compound; symmetry; system; functional; remark; result
Ru; -; (10-10) film, about 9 Å thick, with Co for the outermost Ru; LDA; -; "density of states within about 0.2 eV of the Fermi energy 1.377 states/eV per atom; spin polarization around the Fermi energy -0.23 %; maximum local spin moment 1.354 Bohr magnetons"
HfZr3CN3; Pmmm; Ti incorporated on the Hf sublattice, 1 out of 4; r²SCAN; doubtful; energy of substitution 0.48 eV
In2Ag5AuO4; Pm; -; GGA-PBE; -; calculated band gap 0.00 eV
rock-salt GeC; Fm-3m; -; LDA; -; "density of states within about 0.2 eV of the Fermi energy 0.423 states/eV per atom; mean Fermi speed 6.912 10⁵ m/s"